atomic O on H/Ge(110) with a single H bonded to each top Ge atom, 0.74 adsorbates per nm² by r2SCAN+rVV10 (remark: at best metastable, as a reacted form is lower in r2SCAN+rVV10; a bond of the surface opens) → shortest bond from adsorbate O to surface Ge 1.78 Å